DFT results

crystal; symmetry; method; result
Ga3 Nb10 Sn3; Fmm2; r²SCAN; "Bader volume averaged over Nb sites 16.9 Å3; Bader volume averaged over Ga sites 17.0 Å3; Bader volume averaged over Sn sites 22.7 Å3"
O6 Ti2 U1; C2/m; r2SCAN+U; "Bader volume averaged over U sites 16.6 Å3; Bader volume averaged over Ti sites 6.9 Å3; Bader volume averaged over O sites 13.8 Å3"
Cu1 Pd9 Sn2; P4/mmm; r²SCAN; "Bader volume averaged over Pd sites 15.9 Å3; Bader volume averaged over Cu sites 11.6 Å3; Bader volume averaged over Sn sites 15.3 Å3"
Ge1 O3 Rb1 Tl1; P-1; r²SCAN; "Bader volume averaged over Rb sites 26.8 Å3; Bader volume averaged over Tl sites 33.0 Å3; Bader volume averaged over Ge sites 9.1 Å3; Bader volume averaged over O sites 18.0 Å3"
C6H14Cl2MnN2O4; P21; r2SCAN+rVV10; "Bader volume averaged over N sites 17.3 Å3; Bader volume averaged over H sites 4.7 Å3; Bader volume averaged over Mn sites 10.6 Å3; Bader volume averaged over C sites 7.2 Å3; Bader volume averaged over O sites 15.9 Å3; Bader volume averaged over Cl sites 32.7 Å3"
K3 O10 S2 V1; P21; r²SCAN; "Bader volume averaged over K sites 20.1 Å3; Bader volume averaged over V sites 7.0 Å3; Bader volume averaged over S sites 3.6 Å3; Bader volume averaged over O sites 17.5 Å3"
C10H9AgF3N3O3S; P-1; r2SCAN+rVV10; "Bader volume averaged over Ag sites 21.4 Å3; Bader volume averaged over C sites 9.3 Å3; Bader volume averaged over O sites 17.5 Å3; Bader volume averaged over N sites 17.7 Å3; Bader volume averaged over H sites 6.0 Å3; Bader volume averaged over S sites 4.7 Å3"
RhPdCuSn; F-43m; r²SCAN; "Bader volume averaged over Rh sites 16.9 Å3; Bader volume averaged over Pd sites 16.3 Å3; Bader volume averaged over Cu sites 11.5 Å3; Bader volume averaged over Sn sites 15.1 Å3"
Al2 Rb4 S5; Pna21; r2SCAN+rVV10; "Bader volume averaged over Rb sites 28.3 Å3; Bader volume averaged over Al sites 5.2 Å3; Bader volume averaged over S sites 38.1 Å3"
PdSeS; P3m1; r2SCAN+rVV10; "Bader volume averaged over Pd sites 15.0 Å3; Bader volume averaged over Se sites 21.0 Å3; Bader volume averaged over S sites 19.6 Å3"
Be1 Fr3 H5; I4/mcm; r²SCAN; "Bader volume averaged over Fr sites 42.4 Å3; Bader volume averaged over Be sites 2.3 Å3; Bader volume averaged over H sites 15.6 Å3"
F6 Li1 Rb2 Y1; Fm-3m; r²SCAN; "Bader volume averaged over Rb sites 23.6 Å3; Bader volume averaged over Li sites 3.2 Å3; Bader volume averaged over Y sites 11.9 Å3; Bader volume averaged over F sites 15.5 Å3"
zinc pertechnetate; P-3m1; r2SCAN+rVV10; "Bader volume averaged over Zn sites 8.3 Å3; Bader volume averaged over Tc sites 10.9 Å3; Bader volume averaged over O sites 16.8 Å3"
Ti4HgCdN2; P-6m2; r²SCAN; "Bader volume averaged over Ti sites 10.3 Å3; Bader volume averaged over Hg sites 24.7 Å3; Bader volume averaged over Cd sites 24.2 Å3; Bader volume averaged over N sites 11.8 Å3"
B1 Br3 Tl1; P21/c; r2SCAN+rVV10; "Bader volume averaged over Tl sites 30.6 Å3; Bader volume averaged over B sites 5.6 Å3; Bader volume averaged over Br sites 33.0 Å3"
Br6 Mg1 Pu1; P-31m; r2SCAN+rVV10; "Bader volume averaged over Mg sites 5.9 Å3; Bader volume averaged over Pu sites 19.3 Å3; Bader volume averaged over Br sites 38.9 Å3"
C3H18ClLaNO13P3; Cc; r2SCAN+rVV10; Bader volume averaged over Cl sites 31.9 Å3
ErVO3; Pnma; r2SCAN+U; "Bader volume averaged over Er sites 12.2 Å3; Bader volume averaged over V sites 7.6 Å3; Bader volume averaged over O sites 11.7 Å3"
Ca1 La1 Ni10; Pmmm; r²SCAN; "Bader volume averaged over Ca sites 12.2 Å3; Bader volume averaged over La sites 19.1 Å3; Bader volume averaged over Ni sites 13.3 Å3"
Ag2 Au1 Ba1 Mg4; R-3m; r²SCAN; "Bader volume averaged over Ba sites 34.3 Å3; Bader volume averaged over Mg sites 10.5 Å3; Bader volume averaged over Ag sites 40.7 Å3; Bader volume averaged over Au sites 38.3 Å3"
Ba1 Ca1 Cl8 Sr2; Pmmm; r2SCAN+rVV10; "Bader volume averaged over Ba sites 25.6 Å3; Bader volume averaged over Sr sites 18.7 Å3; Bader volume averaged over Ca sites 13.9 Å3; Bader volume averaged over Cl sites 31.7 Å3"
Ga2 Nb1 V2; C2/m; r²SCAN; "Bader volume averaged over Nb sites 16.2 Å3; Bader volume averaged over V sites 12.3 Å3; Bader volume averaged over Ga sites 16.8 Å3"
VNi2Rh; Pmmn; r²SCAN; "Bader volume averaged over V sites 9.1 Å3; Bader volume averaged over Ni sites 11.3 Å3; Bader volume averaged over Rh sites 15.4 Å3"
Ge1 Pt3; I4/mcm; r²SCAN; "Bader volume averaged over Pt sites 16.6 Å3; Bader volume averaged over Ge sites 11.2 Å3"